Simulation summary

CH3CH2CH* → CH3CH2C* + H* on Ru(0001)
functional: harmonic transition-state theory on optB88-vdW//rev-vdW-DF2
remark: the same calculation in rev-vdW-DF2 missed its lab check on barriers
log10 of the forward rate constant in s⁻¹ at 200 °C: 13.0
log10 of the forward rate constant in s⁻¹ at 300 °C: 13.1
log10 of the forward rate constant in s⁻¹ at 400 °C: 13.1
log10 of the site-normalized backward rate constant in s⁻¹ at unit coverages, 300 °C: 6.4

the reaction MoOF* → MoO* + F* on Mo(111)
functional: harmonic transition-state theory on r2SCAN+rVV10//rev-vdW-DF2
remark: the same calculation in rev-vdW-DF2 missed its lab check on barriers
log10 of the forward rate constant in s⁻¹ at 200 °C: 7.4
log10 of the forward rate constant in s⁻¹ at 300 °C: 8.4
log10 of the forward rate constant in s⁻¹ at 400 °C: 9.1
log10 of the site-normalized backward rate constant in s⁻¹ at unit coverages, 300 °C: 11.2